Within r2SCAN+rVV10, NF3/AlN(10-10), clean surface (1.08 intact molecules per nm²) (remark: at best metastable, as a reacted form is lower in r2SCAN+rVV10) is found to have a shortest bond length between an N atom of the adsorbate and an Al atom of the surface of 2.27 Å and a largest F-N bond length change, adsorbed minus free molecule of -0.018 Å.

Within vdW-DF2, HNEt2 adsorbed on bare NiAl(110) (coverage 1.08 per nm², intact) is found to have a shortest bond length between an N atom of the adsorbate and an Al atom of the surface of 2.20 Å.